Simulation summary

According to HSE06, a Si dangling bond (backed by two N and one O) with the Si replaced by Sb, near the Si₄O₅N₂/Si(001) interface (4.1 Å from interface 1 on the amorphous Si₄O₅N₂ side) (remark: one site in one model; this method missed its lab check) has a Fermi contact coupling of 121Sb at the atom carrying the most spin, charge state -1 of -208.2 MHz.